Computed values

A surface Al atom (bonded to 6 Ni and 4 Al, and to O of the adsorbate; 0.1 Å above the adsorbate-free surface's top heavy atom) beside intact adsorbed H2O2 on clean NiAl(110) surface (coverage = 1.08/nm2) was studied in r2SCAN+rVV10 (remark: at best metastable, as a reacted form is lower), where its minimum bond distance r$_{min}$(Al–Ni) equals 2.49 Å, its Al-Ni bond length (max) equals 2.63 Å, its Al-Al bond length (min) equals 2.86 Å, its longest Al–Al bond length equals 3.00 Å and its Al(surface)-O(adsorbate) bond distance equals 2.02 Å.